First-principles data

Calculations on the (110) surface plane of tetragonal ScRbO2 (I-42d) (8.4 Å film) with r2SCAN+D3(BJ) yield a surface formation energy of 1.18 J/m2.

With EAM (force field), we obtain for monoclinic Pd2CoFe2Ni2 (Pm) a cell volume per atom of 12.4 Å³ per atom.

Calculations on monoclinic Ti3C2O (C2/m) with HSE06 yield a near-Fermi-level density of states (DOS, window half-width ≈ 0.4 eV) of 0.263 states/eV per atom.

With r²SCAN, we obtain for Ag_Ru in hexagonal Co3RuLa2 (P6_3/mmc) (1 in 6) a lattice parameter a of 5.172 angstrom, a lattice parameter c of 8.608 angstrom, an average bond length at the dopant site (6 nearest neighbors) of 2.703 angstrom and a ΔV_atom/V_atom of 0.575 %.

Calculations on tetragonal RbCl2F (P4/mmm) with WC yield a min. optical phonon freq. at Γ (imag. as negative) of 50.94 cm⁻¹.

With LDA, we obtain for monoclinic GaSiSn2Bi2 (Pm) a near-Fermi-level density of states (DOS, window half-width ≈ 0.4 eV) of 0.518 states/eV per atom and a mixing enthalpy with respect to I4mm GaSnBi and I4mm SiSnBi of 7.044 meV atom⁻¹.

With PBEsol, we obtain for VGe (P213) a cell volume per atom of 14.0 Å³ per atom.

With DD-PBE0, we obtain for Ga substituting for Cd in Pb5CdS6 (P-3m1) (1 in 4) (remark: doubtful: the step to a band edge, which was taken from another method's bands, may not hold here) a calculated energy gap between occupied and unoccupied states of 0.000 eV.